DFT results

Calculations on a magnesium atom occupying an indium lattice site (Mg(In)) in Al3InPAs3 in Pmm2 (1 in 4) with r2SCAN+rVV10 yield a calculated largest energy gap near the Fermi level of 1.465 eV and a calculated energy of the lowest unoccupied state relative to the highest occupied state of 0.000 eV.
With r²SCAN, we obtain for a neutral missing gallium atom (v(Ga)) (site 1 of 3) in SnGa4Zn3Ba2 in P-4m2 (30-atom cell, from the pure elements) a defect formation energy of 0.99 eV.
With mBEEF, we obtain for the (100) surface plane of GaNiFeNb in I-4m2 (5.8 Å film) (remark: doubtful: it includes the strain energy of another functional's geometry) a surface energy per unit area of 2.46 J/m^2.
With GGA-PBEsol, we obtain for a tin atom occupying a magnesium lattice site (Sn(Mg)) in Zn4YMg in P6/mmm (1 in 6) a substitution energy E_sub of 0.16 eV.
With MACE-MPA-0 (machine-learned potential), we obtain for Pt3PdTe3Se5 in R3 a bulk modulus K of 79 GPa.
With MACE-MPA-0 (machine-learned potential), we obtain for ZnPt3Ti2 in C2/m a Hill-averaged shear modulus G_H of 67.16 GPa, a VRH-averaged elastic modulus E of 180.7 GPa, a Poisson's ratio from the Hill-averaged bulk and shear moduli of 0.345, a polycrystalline longitudinal elastic wave velocity v_l of 4.581 km/s, a S-wave velocity of the polycrystalline material of 2.227 km/s and a Debye temperature derived from elastic moduli of 300.4 K.
With PET-OMat-S (machine-learned potential), we obtain for tetragonal CoRh2Sb a heat of formation of -0.16 eV per atom.
With HSE, we obtain for the (001) surface plane of AlCo8 in I4/mmm (7.0 Å film) (remark: doubtful: the cells may be in different spin or electronic states, so their differences needn't come from the stated change) a magnetic moment per atom of 1.60 Bohr magnetons per atom.
With r2SCAN+rVV10, we obtain for a copper atom occupying a silicon lattice site (Cu(Si)) in monoclinic strontium orthosilicate (1 in 4) a substitution energy E_sub of 10.04 eV.
With LDA, we obtain for a (100)-oriented film of germanium telluride (about 12 Å thick) an E_vac − E_CBM of 3.99 eV.
Calculations on C substituting for N (site 5 of 8) in ZnN6 in P1 (1 in 24) with r2SCAN+D3(BJ) yield a substitution energy E_sub of 2.09 eV.
With r²SCAN, we obtain for Ga5ZnAg6 in C2/m a heat of formation of 0.04 eV per atom.
Calculations on a neutral missing antimony atom (v(Sb)) (next to 3 Al and 1 Ga) in AlGa3P2Sb2 in P3m1 (32-atom cell, from the pure elements) with GGA-PBEsol yield a defect formation energy of 2.35 eV.
Calculations on an atomically thin sheet of gray arsenic (1 layer) with LDA yield an E_vac − E_VBM of 5.47 eV.
Calculations on a silver atom occupying a zirconium lattice site (Ag(Zr)) in TiZrTe4 in P2/m (1 in 4) with HSE yield a D(E) averaged from about 0.4 eV below to about 0.4 eV above E_F of 0.315 states/eV per atom.
With TASK, we obtain for an atomically thin sheet of VHf3Se6Te2 in Pm (1 layer) a D(E) averaged from about 0.2 eV below to about 0.2 eV above E_F of 0.392 states/eV per atom, a spin polarisation near the Fermi level of 69.60 % and a maximum local spin moment of 1.932 μ_B.
With HSE, we obtain for ZnCa2BaSe4 in Cmcm a calculated largest energy gap near the Fermi level of 2.630 eV and a calculated energy of the lowest unoccupied state relative to the highest occupied state of 2.630 eV.
Calculations on a lead atom occupying an aluminum lattice site (Pb(Al)) in Al2C in P63/mmc (1 in 36) with r²SCAN yield a substitution energy E_sub of 3.09 eV.
Calculations on a phosphorus atom occupying an oxygen lattice site (P(O)) (4-fold site) in fergusonite lutetium tantalate in C2/c (3.12% P) with GGA-PBEsol yield a cell spin magnetic moment of 1 μ_B and a maximum local spin moment of 0.383 μ_B.
With r2SCAN+rVV10, we obtain for a magnesium atom occupying a germanium lattice site (Mg(Ge)) in half-Heusler PtTiGe in F-43m (1 in 8) a calculated largest energy gap near the Fermi level of 0.540 eV and a calculated energy of the lowest unoccupied state relative to the highest occupied state of 0.000 eV.
Calculations on a (100)-oriented film of VZnAgO4 (about 8 Å thick) with OFR2 yield a calculated electronic band gap of 2.11 eV.
With GGA-PBEsol, we obtain for a neutral Rb-on-K antisite in RbKCd2As2 in P4mm (24-atom cell) a calculated energy of the lowest unoccupied state relative to the highest occupied state of 0.128 eV.
With r²SCAN, we obtain for the (010) surface of Li3Tl2Br5 in C2/m (4.2 Å film) an E_vac − E_CBM of 2.21 eV.
Calculations on Mg2Cu4SiGeS6Se2 in Cm with GGA-PBEsol yield an electron band mass of 0.19 m_0.
Calculations on the (100) surface plane of Ni4Pt7 in P-1 (13.6 Å film) with BEEF-vdW yield a calculated electronic band gap of 0.00 eV.
With HSE, we obtain for the (100) surface plane of AgFeKF6 in C2 (5.9 Å film) a magnetic moment per atom of 0.44 Bohr magnetons per atom.
With LDA, we obtain for the (111) surface plane of In2Hf6S in Fm-3m (21.0 Å film) (remark: doubtful: it includes the strain energy of another functional's geometry) a surface energy per unit area of 2.19 J/m^2.
Calculations on ScK2SbTe4 in P2/m with GGA-PBEsol yield a calculated largest energy gap near the Fermi level of 1.191 eV and a calculated energy of the lowest unoccupied state relative to the highest occupied state of 1.191 eV.
Calculations on a tin atom occupying an aluminum lattice site (Sn(Al)) in AlY2Mg in P4/mmm (1 in 8) with r²SCAN yield a unit-cell parameter a of 5.201 Å, a c-axis length of 3.741 Å, an average nearest-neighbor distance at the 8-coordinate dopant site of 3.260 Å and a change in average atomic volume of 0.474 %.
With r²SCAN, we obtain for a lead atom occupying an antimony lattice site (Pb(Sb)) in FeZr5Sb3 in P63/mcm (1 in 12) (remark: doubtful) a substitution energy E_sub of 1.01 eV.
Calculations on Ti2Zr3Mg in P4/mmm with HSE yield a calculated electronic band gap of 0.00 eV.
With rVV10, we obtain for P substituting for S (site 4 of 4) in TaWS4 in R3m (1 in 16) a D(E) averaged from about 0.4 eV below to about 0.4 eV above E_F of 0.351 states/eV per atom.